When Zn/O co-substituted zinc-blende AlN with cation-site Zn and anion-site O fractions of 4.17% and 4.17% respectively (zero pressure, one Al₄₆Zn₂N₄₆O₂ SQS) is calculated with DFT-PBEsol (remark: not checked against measurements), the a-axis length is 4.383 Å.